First-principles data

Within HSE06 on r2SCAN geometries, an In atom (bonded to 5 O; 3.81 Å from the defect) at an O vacancy (charge 0; the missing O was bonded to 2 In and 2 Ga; nearest metals Ga at 1.8 Å, In at 1.9 Å, Ga at 2.4 Å, In at 2.6 Å and Ga at 3.4 Å) in low-density a-InGaZnO4 (ρ = 5.53 g/cm³) (remark: such values missed their lab check, which had only other elements; a learned potential made the glass) is found to have a quadrupole coupling C_Q of ¹¹⁵In of -238 MHz.

The reaction O(surface) + 2 HF(g) → 2 F(surface) + H2O(g) on rearranged form of bare monoclinic ZrO2(001), after replacing 2.8 O per nm² by 2 F each (1.07 nm² cell) was studied in r2SCAN+rVV10 (remark: not checked against measurements), where its mean reaction energy (from zero up to this coverage) equals -2.84 eV and its mean reaction energy (from 0.9 per nm² up to this coverage) equals -2.73 eV.

SiHI2* on CoSi2(111) (Si-terminated) with 9.0 Cl per nm² pre-adsorbed (surface cell area 1.12 nm²) was studied in rev-vdW-DF2 (remark: may include a further rebuilding of the surface), where its net Bader charge on the adsorbate equals 0.03 e, its work function change on adsorption equals -0.31 eV and its highest harmonic wavenumber of the adsorbate equals 2098 cm-1.

Within r2SCAN+rVV10, the reaction O-Ge(OMe)3* + Se(SiMe3)2 → O-Ge(OMe)2(Se(SiMe3))* + SiMe3(OMe) (ligand swap with a co-reactant; following O-H* + Ge(OMe)4 → O-Ge(OMe)3* + MeOH; the grafted Ge is bonded to one O of the surface) on α-cristobalite SiO2(101) with 4.9 single silanols per nm² (1.63 nm² cell) is found to have a highest occupied level of the slab (before the step, relative to vacuum) of -7.39 eV, a lowest unoccupied level of the slab (before the step, relative to vacuum) of -1.45 eV and a change in the cell's outward dipole (at the transition state, from the surface before the step) of 0.29 e Å.